Calculated properties

[MACE-MPA-0 (machine-learned potential)] Na3BaSr2P3 (space group Amm2): polycrystalline transverse sound velocity = 2.799 km/s, Debye temperature ΘD from the average sound velocity = 309.4 K
[PET-OMat-S (machine-learned potential)] Sc4Au4SnGe3 (space group P-43m): polycrystalline transverse sound velocity = 2.057 km/s, Debye temperature ΘD from the average sound velocity = 247.6 K
[PET-OMAD-S (machine-learned potential)] Y2InGa3N6 (space group P31m): polycrystalline transverse sound velocity = 2.725 km/s, Debye temperature ΘD from the average sound velocity = 377.3 K
[SevenNet-l3i5 (machine-learned potential)] W3SiGe5 (space group Fmm2): polycrystalline transverse sound velocity = 2.707 km/s, Debye temperature ΘD from the average sound velocity = 364.0 K
[PBE] CsRbSnCl6 (space group F-43m): polycrystalline transverse sound velocity = 1.220 km/s, Debye temperature ΘD from the average sound velocity = 126.2 K
[PBE+D3] Ga4As3P (space group P-43m): polycrystalline transverse sound velocity = 3.035 km/s, Debye temperature ΘD from the average sound velocity = 353.2 K
[r²SCAN+rVV10] In4AsPN2 (space group P-42m): polycrystalline transverse sound velocity = 2.409 km/s, Debye temperature ΘD from the average sound velocity = 293.5 K